{"compound": "4H-SiC", "space_group": "P63mc", "system": "B on C's site next to interstitial H, on the quasi-cubic site of C, net spin 1 μB at charge -1 and 0 μB at charge -2", "method": "DD-r²SCAN", "remark": "one charge is never the lowest (negative U); the pair isn't bound at some charges", "mass-weighted atomic displacement between the relaxed -1 and -2 charge states [amu^½ Å]": 1.66, "largest atomic displacement between the -1 and -2 charge states [angstrom]": 0.86}